Computed values

SevenNet-l3i5 (machine-learned potential) predicts that AlAsBaF2O3 (P-62c, No. 190) has a mean atomic volume of 14.6 Å3/atom.